DFT results

formula & symmetry & system & theory & remark & top zone-centre optical mode [cm⁻¹] \\
\hline
Na1 Nd1 S2 & R$\bar{3}$m, #166 & (0001) in-plane biaxial strain of +1% & PET-OMat-S+D3(BJ) (machine-learned potential) & without LO-TO splitting & 259 \\